Simulation summary

At the PBEsol level, Ta2CN [Cmc21] shows a formation energy of -0.83 eV/atom.
According to r²SCAN, MgScPdNi [F-43m] has a formation energy of -0.56 eV/atom.
At the BEEF-vdW level, AuBiIn [F-43m] shows a formation energy of -0.03 eV/atom.
At the HSE06 level, Ta2Mo3VC3 [P3m1] shows a formation energy of -0.40 eV/atom.
At the PBEsol level, MgScTi [I4mm] shows a formation energy of 0.05 eV/atom.
According to PET-OMAD-S (machine-learned potential), ordered Ba0.5Sr0.5PdZn [P-3m1] has a formation energy of -0.50 eV/atom.
According to r²SCAN+D3(BJ)-ATM, LaAlIn2O6 [R-3] has a formation energy of -2.59 eV/atom.
According to HSE06, α-WO3 [P4/ncc] has a formation energy of -2.12 eV/atom. As measured, WO3 (monoclinic, P21/c) has a formation enthalpy of -842.7 kJ/mol, or -2.184 eV/atom (298 K).
At the SevenNet-0 (machine-learned potential) level, ordered K0.5Rb0.5GaTe2 [I422] shows a formation energy of -0.72 eV/atom.
At the vdW-DF-cx level, InNbO4 [C2/m] (remark: doubtful: it includes the strain energy of another functional's geometry) shows a formation energy of -2.33 eV/atom.
According to PET-OMAD-S (machine-learned potential), MgAgPdAu [Pmmm] has a formation energy of -0.44 eV/atom.
According to PBEsol, Cd5ZnSeS3Te2 [Cm] has a formation energy of -0.53 eV/atom.
At the HSE06 level, Zr5VAu2 [P-4m2] (remark: not the ground state) shows a formation energy of -0.34 eV/atom.
At the r²SCAN level, Hf2ZrCu [P4/mmm] shows a formation energy of -0.07 eV/atom.
According to HSE06, NaCd2InBr6 [R3] has a formation energy of -1.09 eV/atom.
At the OFR2 level, Ti3VAl2C2 [P3m1] shows a formation energy of -0.75 eV/atom.
At the MACE-MPA-0 (machine-learned potential) level, Rb2TlPO4 [Imm2] shows a formation energy of -2.07 eV/atom.
At the vdW-DF3-opt2 level, ordered PbSe0.75Te0.25 [C2/m] shows a formation energy of -0.53 eV/atom.
According to PBEsol, ordered Ta2Ga0.5Al0.5C [P-6m2] has a formation energy of -0.59 eV/atom.
According to r²SCAN, Bi2OS2 [Ibam] has a formation energy of -0.68 eV/atom.
According to MS2, ordered LiNbSe1.5Te0.5 [P3m1] has a formation energy of -1.03 eV/atom.
At the BLYP level, V3Ni2 [I4/mmm] shows a formation energy of -0.16 eV/atom.
According to PBEsol, ordered Si0.5Ge2.5N4 [Cc] (remark: doubtful: two programs disagree under PBEsol) has a formation energy of -0.34 eV/atom.
According to r²SCAN, Ag2HfSe3 [Imm2] has a formation energy of -0.70 eV/atom.